First-principles data

Within r²SCAN+rVV10, In2Pt2Sr in I4/mmm, #139 is found to have a formation energy of -0.78 eV/atom. Hf5FeS6 in P-31m was studied in PET-OMat-S (machine-learned potential) (remark: not the ground state), where its formation energy equals -1.19 eV/atom.